GaN (gallium nitride), Mg_Ga–Li_Ga pair, -1 charge state, slightly distorted from Cs to C1 symmetry by r²SCAN -> mean separation of the defect's lithium atom from 2 neighbouring nitrogen atoms 1.979 Å, total spin magnetic moment 2 μ_B